{"compound": "Y2Si3Ge3", "space_group": "Amm2", "system": "1 + 1 superlattice", "method": "r2SCAN+SOC", "formation energy [eV per atom]": -0.4}
{"compound": "TaIr5", "space_group": "Cmmm", "method": "SevenNet-0 (machine-learned potential)", "bulk modulus [GPa]": 338}
{"compound": "Co₄Si", "space_group": "I4/m", "method": "v2-sregTM", "density of states within about 0.4 eV of the Fermi level [states/eV per atom]": 1.132, "spin polarisation near the Fermi level [%]": -42.59, "largest spin moment on one atom [μB]": 1.180}
{"compound": "molybdenum monoarsenide", "space_group": "I4₁md", "method": "DFT-PBEsol", "volume [Å³ per atom]": 16}
{"compound": "Ta2MoFe", "space_group": "P4/mmm", "method": "MACE-MPA-0 (machine-learned potential)", "bulk modulus [GPa]": 266}
{"compound": "Nb3In", "space_group": "Pm-3n", "method": "DFT-HSE06", "density of states within about 0.4 eV of the Fermi level [states/eV per atom]": 0.992}
{"compound": "BaPdAgBiSb", "space_group": "P4/nmm", "system": "1 + 1 superlattice", "method": "v2-sregTM", "density of states within about 0.4 eV of the Fermi level [states/eV per atom]": 0.390}
{"compound": "Hf4V", "space_group": "C2/m", "method": "DFT-HSE06", "net magnetic moment [μB per atom]": 0.5}
{"compound": "TaNbPd₆", "space_group": "Pmm2", "system": "1 + 1 superlattice", "method": "MACE-MPA-0 (machine-learned potential)", "shear modulus (Hill average) [GPa]": 75.22, "Young's modulus (Hill average) [GPa]": 199.5, "highest zone-centre vibration of the computed cell [cm⁻¹]": 194.2, "Poisson's ratio (Hill average)": 0.326, "longitudinal speed of sound in a polycrystal [km/s]": 4.904, "transverse speed of sound in a polycrystal [km/s]": 2.492}
{"compound": "Mg₄Ta₂Pd₃Pt₃", "space_group": "P4/mmm", "system": "1 + 1 superlattice", "method": "r2SCAN+SOC", "density of states within about 0.4 eV of the Fermi level [states/eV per atom]": 0.426}
{"compound": "BeCd2SSe2", "space_group": "Imm2", "method": "PET-OMat-S (machine-learned potential)", "formation energy [eV per atom]": -0.6}
{"compound": "Sc₃ZnN", "space_group": "Pm3̄m", "method": "PET-MAD-S 1.6 (machine-learned potential)", "volume [Å³ per atom]": 17}
{"compound": "Sb₃TeS", "space_group": "P2/m", "system": "1 + 1 superlattice", "method": "PET-OMat-S (machine-learned potential)", "formation energy [eV per atom]": -0.1}
{"compound": "TiNbC", "space_group": "P3̄m1", "system": "4 + 4 superlattice", "method": "DFT-r2SCAN", "density of states within about 0.4 eV of the Fermi level [states/eV per atom]": 0.676}
{"compound": "Cd₅Y", "space_group": "Cmmm", "method": "PET-OMat-S (machine-learned potential)", "elastic Debye temperature [K]": 160.1}
{"compound": "TiCoPdIn", "space_group": "P4/nmm", "method": "PET-OMat-S (machine-learned potential)", "elastic constant C44 [GPa]": 71.97, "highest zone-centre vibration of the computed cell [cm⁻¹]": 229.3, "Poisson's ratio (Hill average)": 0.356, "longitudinal speed of sound in a polycrystal [km/s]": 4.731, "transverse speed of sound in a polycrystal [km/s]": 2.239, "elastic Debye temperature [K]": 301.8}
{"compound": "Ca₂In₂S₅", "system": "atomically thin sheet, two layers, parallel, S over S", "method": "r2SCAN+D3(BJ)", "binding energy of the two layers [J/m²]": 0.148}
{"compound": "MoPt₂Pd₂", "space_group": "C2/m", "method": "EAM (force field)", "bulk modulus [GPa]": 215}
{"compound": "CsPbAs", "space_group": "R3m", "method": "DFT-r2SCAN", "mean electron effective mass [electron masses]": 0.70}
{"compound": "Sr₃CaCuAgSb₂", "space_group": "Pmm2", "system": "1 + 1 superlattice", "method": "mBEEF", "remark": "doubtful: it includes the strain energy of another functional's geometry", "formation energy [eV per atom]": -0.7}
{"compound": "Ir₂GaSn", "space_group": "P6̄m2", "method": "DFT-PBEsol", "volume [Å³ per atom]": 18}
{"compound": "CaLiGa₃", "space_group": "I4̄m2", "method": "HISS", "theoretical band gap [eV]": 0.0}
{"compound": "MoWGe4", "space_group": "Cmme", "system": "2 + 2 superlattice", "method": "r2SCAN-L", "density of states within about 0.4 eV of the Fermi level [states/eV per atom]": 0.255}
{"compound": "Ti₂PdIrSiGe", "space_group": "Pm", "system": "1 + 1 superlattice", "method": "DFT (LDA)", "density of states within about 0.4 eV of the Fermi level [states/eV per atom]": 0.668}
{"compound": "LaCuAuGe₂", "space_group": "I4̄m2", "method": "vdW-DF3-opt2", "volume [Å³ per atom]": 19}
{"compound": "Hf₂Zr₂CuZnGa₂", "space_group": "R3̄m", "system": "2 + 2 superlattice", "method": "SevenNet-0 (machine-learned potential)", "elastic constant C11 [GPa]": 140.6, "elastic constant C12 [GPa]": 105.8, "elastic constant C13 [GPa]": 96.16, "elastic constant C33 [GPa]": 155.3, "elastic constant C44 [GPa]": 7.81, "highest zone-centre vibration of the computed cell [cm⁻¹]": 154.0}
{"compound": "Ru₃As₂", "space_group": "P3̄m1", "method": "DFT-HSE06", "theoretical band gap [eV]": 0.0}
{"compound": "NbIrCo2", "space_group": "Ama2", "method": "DFT-r2SCAN", "formation energy [eV per atom]": -0.3}
{"compound": "Pd₂TeSeS₂", "space_group": "P2₁", "system": "2 + 2 superlattice", "method": "DFT-r2SCAN", "remark": "doubtful: it includes the strain energy of another functional's geometry", "formation energy [eV per atom]": -0.3}
{"compound": "Zr₂TiSnS₂Se₆", "space_group": "Cm", "system": "1 + 1 superlattice", "method": "HSE06+D3(BJ)", "formation energy [eV per atom]": -1.2}
{"compound": "ZrCu", "space_group": "Cmmm", "method": "DFT-r2SCAN", "density of states within about 0.4 eV of the Fermi level [states/eV per atom]": 0.913}
{"compound": "Co₂PdNi₃", "space_group": "P3m1", "method": "PBEsol+DMFT", "largest lasting moment of a d shell in the paramagnet [μB]": 1.270, "largest instantaneous moment of a d shell [μB]": 1.774, "mass enhancement of the quasiparticles": 2.788}